DFT results

Ru3Os2ZnSi4(001) slab (P4/mmm) by RPBE => E_ad of H using RPBE -0.66 eV, adsorption energy of NH2 calculated with the RPBE functional -0.84 eV, ΔE(*H) − ΔE(*NH2) (GGA-RPBE) 0.18 eV
Nd3Ni4Si4 (Immm) by r²SCAN => heat of formation -0.65 eV atom⁻¹
Ni16Sn15SiO48 (R3) by r2SCAN+U => ρ 6.63 g/cm3, energy above the convex hull of competing phases 65 meV atom⁻¹
DyNi2P2(102) slab (I4/mmm), NSP calculation by r²SCAN => E_surf 1.30 J/m2